We ran SOGGA on a (010) film of Ba3Cu2O5 (about 8 Å thick (on the ordered crystal's own axes), with Pb for the outermost Ba) and found that its electron work function is 3.62 eV.
When the neutral Pt vacancy (V(Pt)) in Mg3Y3IrPt2 (space group No. 157) (27-atom supercell, referenced to the pure elements) is calculated with HSE06 (remark: doubtful: it includes the strain energy of another functional's geometry), the energy of formation is 3.09 eV.
We ran r²SCAN+D3(BJ)-ATM on a neutral Rh vacancy (site 1 of 3) in Rh5Sn (space group Cmmm) (36-atom cell) and found that its D(E) averaged from about 0.4 eV below to about 0.4 eV above EF is 1.170 states/eV per atom.
When a (10-10)-oriented surface of MgCdZnS3 (space group No. 186) (film thickness 10.3 Å) is calculated with HSE06, the electron affinity (EA) is 3.86 eV.
When a sheet of MgMn2Cl6 (space group No. 12) (2 layers thick) is calculated with PBEsol+DMFT (remark: not the ground state), the largest lasting magnetic moment of any d shell in the paramagnetic regime is 4.869 μ_B and the maximum equal-time d-shell moment is 4.881 μ_B.
We ran PBEsol on Cr2CoGe (space group No. 216) (remark: doubtful) and found that its a-axis lattice constant is 5.694 Å.
When the neutral Al vacancy (V(Al)) in Sc2Ga8Al (space group No. 123) (44-atom supercell) is calculated with r2SCAN, the avg. 1NN radial relaxation around the defect (+ outward, − inward) is -0.171 Å and the max. displacement of host atoms is 0.190 Å.
We ran optB88-vdW on an In substitutional on Y (In(Y)) in scheelite-type yttrium vanadate (1 out of 4) (remark: doubtful: it includes the strain energy of another functional's geometry) and found that its ΔE_sub is 6.80 eV.